Computed values

1. In2Ca4O in I4_1/amd: r2SCAN imaginary part of the dielectric constant due to interband transitions at 3 eV 12, imaginary part of the dielectric constant due to interband transitions at 5 eV 3.8
2. YSbAs2 in Pm: r2SCAN+rVV10 imaginary part of the dielectric constant due to interband transitions at 0.5 eV 12, imaginary part of the dielectric constant due to interband transitions at 0.75 eV 16, imaginary part of the dielectric constant due to interband transitions at 1 eV 20, imaginary part of the dielectric constant due to interband transitions at 1.25 eV 22, imaginary part of the dielectric constant due to interband transitions at 1.5 eV 21, imaginary part of the dielectric constant due to interband transitions at 2 eV 29
3. Ni2YLaGe2 in P-3m1: r2SCAN imaginary part of the dielectric constant due to interband transitions at 3 eV 7.4, imaginary part of the dielectric constant due to interband transitions at 5 eV 8.2
4. SrPt4Ga6 in P-6m2: r2SCAN imaginary part of the dielectric constant due to interband transitions at 0.5 eV 94, imaginary part of the dielectric constant due to interband transitions at 0.75 eV 78, imaginary part of the dielectric constant due to interband transitions at 1 eV 45, imaginary part of the dielectric constant due to interband transitions at 1.25 eV 37, imaginary part of the dielectric constant due to interband transitions at 1.5 eV 25, imaginary part of the dielectric constant due to interband transitions at 2 eV 15
5. AlCuFe2 in I4/mmm: r2SCAN imaginary part of the dielectric constant due to interband transitions at 3 eV 9.7, imaginary part of the dielectric constant due to interband transitions at 5 eV 8.9
6. PdRuY2 in P4/mmm: r2SCAN imaginary part of the dielectric constant due to interband transitions at 0.5 eV 65, imaginary part of the dielectric constant due to interband transitions at 0.75 eV 34, imaginary part of the dielectric constant due to interband transitions at 1 eV 22, imaginary part of the dielectric constant due to interband transitions at 1.25 eV 19, imaginary part of the dielectric constant due to interband transitions at 1.5 eV 15, imaginary part of the dielectric constant due to interband transitions at 2 eV 13
7. Bi2PdCa in Cmcm: r2SCAN+rVV10 imaginary part of the dielectric constant due to interband transitions at 3 eV 11, imaginary part of the dielectric constant due to interband transitions at 5 eV 7.9
8. Pd2LaSi2 in I4/mmm: r2SCAN imaginary part of the dielectric constant due to interband transitions at 3 eV 7.7, imaginary part of the dielectric constant due to interband transitions at 5 eV 8.5